Crystal & Symmetry & System & Theory & Remark & Result \\
\hline
post-perovskite magnesium metagermanate & Cmcm & +2% biaxial strain parallel to (010) & rMS-RPBEl & - & energy relative to the unstrained cell 7.350 meV/atom; mean in-plane stress, positive in tension 7.290 GPa \\
titanium dioxide-B & - & +1% [001] uniaxial strain & DFT (LDA) & - & energy relative to the unstrained cell 0.787 meV/atom; uniaxial stress, positive in tension 2.205 GPa \\
Cd3Zn4Se7 & R3m & +2% biaxial strain in the (0001) plane & Stillinger-Weber (force field) & - & energy relative to the unstrained cell 7.977 meV/atom; mean in-plane stress, positive in tension 2.533 GPa \\
beta-mercury sulfide & F-43m & -0.5% [001] uniaxial strain & BLYP & - & energy relative to the unstrained cell 0.047 meV/atom; uniaxial stress, positive in tension -0.098 GPa \\
Al2PAs & P3m1 & +3% [0001] uniaxial strain & DFT-PBEsol & - & energy relative to the unstrained cell 8.479 meV/atom; uniaxial stress, positive in tension 4.217 GPa \\
Pb6S5 & C2/m & +2% biaxial strain parallel to (001) & hybrid DFT (HSE06) & - & energy relative to the unstrained cell 3.373 meV/atom; mean in-plane stress, positive in tension 0.970 GPa \\
Sc3InN4 & Pmmm & +2.4% biaxial strain in the (010) plane & SCAN+rVV10 & - & energy relative to the unstrained cell 14.45 meV/atom; mean in-plane stress, positive in tension 8.706 GPa \\
Ni2Ga2Sn & P-3m1 & -1.5% biaxial strain parallel to (0001) & HSE03 & doubtful & energy relative to the unstrained cell 5.090 meV/atom \\
scheelite LuNbO4 & I41/a & +1% biaxial strain in the (001) plane & DFT (r2SCAN) & - & energy relative to the unstrained cell 2.709 meV/atom; mean in-plane stress, positive in tension 3.576 GPa \\
monoclinic zirconia & P21/c & -3.6% [010] uniaxial strain & PET-OMat-S (machine-learned potential) & - & energy relative to the unstrained cell 10.43 meV/atom; uniaxial stress, positive in tension -7.976 GPa \\
Na2InGaH4 & Amm2 & +2.4% [001] uniaxial strain & PBEsol+D3 & - & energy relative to the unstrained cell 0.984 meV/atom; uniaxial stress, positive in tension 0.833 GPa \\
SrRu2O6 & P-31m & -1.6% biaxial strain parallel to (10-10) & DFT-PBEsol & - & energy relative to the unstrained cell 2.568 meV/atom; mean in-plane stress, positive in tension -1.959 GPa \\
InGaAlAs3 & P3m1 & +3% [0001] uniaxial strain & GFN1-xTB (tight binding) & - & energy relative to the unstrained cell 5.099 meV/atom; uniaxial stress, positive in tension 2.386 GPa \\
Sn3GeS2Se6 & P3m1 & +2.4% [1-100] uniaxial strain & rVV10 & - & energy relative to the unstrained cell 3.360 meV/atom; uniaxial stress, positive in tension 1.471 GPa \\
LaLuV2O8 & I-4m2 & +0.5% biaxial strain parallel to (001) & PET-MAD-S 1.6 (machine-learned potential) & - & energy relative to the unstrained cell 0.456 meV/atom; mean in-plane stress, positive in tension 1.038 GPa \\
zinc-blende ZnS & - & +2% biaxial strain parallel to (110) & MS-PBEl & - & energy relative to the unstrained cell 8.582 meV/atom; mean in-plane stress, positive in tension 3.185 GPa \\
M-YTaO4 & C2/c & +2% uniaxial strain along [100] & PET-OMAD-S (machine-learned potential) & - & energy relative to the unstrained cell 2.776 meV/atom; uniaxial stress, positive in tension 3.520 GPa \\
InAl2As3 & Imm2 & -1.2% biaxial strain parallel to (001) & DFT (r2SCAN) & - & energy relative to the unstrained cell 2.416 meV/atom; mean in-plane stress, positive in tension -1.321 GPa \\
YScO4 & Cm & +2% (010) biaxial strain, out-of-plane dimension fixed & MACE-MPA-0 (machine-learned potential) & - & energy relative to the unstrained cell 10.37 meV/atom; mean in-plane stress, positive in tension 6.629 GPa \\
Mo2SSe2Te & Pm & +1% biaxial strain parallel to (001) & DFT (LDA) & - & energy relative to the unstrained cell 2.545 meV/atom; mean in-plane stress, positive in tension 2.127 GPa \\
Mg2ZnN2 & I4/mmm & +1% uniaxial strain along [100] & DFT (r2SCAN) & - & energy relative to the unstrained cell 0.915 meV/atom; uniaxial stress, positive in tension 2.526 GPa \\
Ba2AuIn3 & Cm & -3% biaxial strain parallel to (001) & CHGNet 0.3.0 (machine-learned potential) & - & energy relative to the unstrained cell 3.501 meV/atom; mean in-plane stress, positive in tension -0.574 GPa \\
B2NP & P-4m2 & +1.2% biaxial strain parallel to (110) & DFT (r2SCAN) & - & energy relative to the unstrained cell 4.098 meV/atom; mean in-plane stress, positive in tension 6.546 GPa \\
InGaSe2 & P3m1 & +3% shear strain between [11-20] and [0001] & PET-OMat-S+D3(BJ) (machine-learned potential) & - & energy relative to the unstrained cell 0.716 meV/atom; shear stress 0.275 GPa \\
Sr2AsCl & R-3m & +3% biaxial strain in the (0001) plane & r2SCAN+rVV10 & - & energy relative to the unstrained cell 11.16 meV/atom; mean in-plane stress, positive in tension 1.879 GPa \\
thortveitite-type indium disilicate & - & under uniaxial strain of +2% in the [001] direction, other dimensions fixed & PET-MAD-S 1.6 (machine-learned potential) & - & energy relative to the unstrained cell 3.404 meV/atom; uniaxial stress, positive in tension 4.513 GPa \\
selenium dioxide (SeO2) & Pmc21 & +3% [010] uniaxial strain & rVV10 & doubtful: it relaxed to a cell whose proportions differ from the given one's by over 8% & energy relative to the unstrained cell 0.837 meV/atom; uniaxial stress, positive in tension 0.641 GPa \\
GeSiO4 & Cmmm & -2% biaxial strain parallel to (001) & DFT-PBEsol & - & energy relative to the unstrained cell 10.40 meV/atom; mean in-plane stress, positive in tension -9.913 GPa \\
geversite (platinum diantimonide) & - & -2.25% biaxial strain parallel to (001) & SevenNet-0 (machine-learned potential) & - & energy relative to the unstrained cell 8.322 meV/atom; mean in-plane stress, positive in tension -2.481 GPa \\
Cu3N & Pm-3m & +2.25% biaxial strain in the (001) plane & PBEsol+U & - & energy relative to the unstrained cell 11.32 meV/atom; mean in-plane stress, positive in tension 5.911 GPa \\
CdSnSiO5 & C2/c & -2.4% uniaxial strain along [001] & r2SCAN+SOC & - & energy relative to the unstrained cell 4.203 meV/atom; uniaxial stress, positive in tension -4.665 GPa \\
CsKRb2Li4Te4 & I4mm & -0.75% biaxial strain parallel to (001) & PET-OMat-S (machine-learned potential) & - & energy relative to the unstrained cell 0.379 meV/atom; mean in-plane stress, positive in tension -0.245 GPa \\